Calculated properties

the gas-phase reaction RuCpEt(CO)2 + H2O → RuEt(OH)(CO)2 + CpH was studied in PBE0-D3(BJ) (remark: not checked against measurements), where its ΔH_298K for the reaction equals 177.3 kJ/mol and its entropy of reaction at 298 K and 1 bar equals 36 J/(mol K).
Within rev-vdW-DF2, c-[C(C(CH)(CH3))CHCHC(CH3)CHCH]* + O* → c-[C(C(C)(CH3))CHCHC(CH3)CHCH]* + OH* on Ru(0001) (remark: this method missed its lab check) is found to have an activation energy Ea (reference: reactants adsorbed separately) of 1.50 eV.